Computed values

Crystal & Space group & Theory & Atomic volume [Å3/atom] \\
\hline
InSnNb$_{2}$S$_{4}$ & No. 25 & r2SCAN+rVV10 & 20.6 \\